DFT results

| Formula | System | Theory | Remark | B 1s core-level binding energy (CLBE, from the surface's pre-adsorption vacuum level, aligned to one measured peak) [eV] |
|---|---|---|---|---|
| clean α-Al$_2$O$_3$(0001) surface | B atom (in BCl2; bonded to 2 Cl, and to O of the surface) of the adsorbed product of the step BCl3 → BCl2* + Cl*, areal coverage of 0.73 per square nanometer | r2SCAN ΔSCF on r2SCAN+rVV10 geometries | its lab check passed, but had no case like this; the product may have lower forms; less sure, as electrons probably drifted into a level that the hole pulls down | 199.70 |